Simulation summary

At the hybrid DFT (HSE06) level, the orthorhombic TaAlB (100) surface (Cmcm, No. 63) (t_film = 8.2 Å) shows a calculated band gap of 0.00 eV.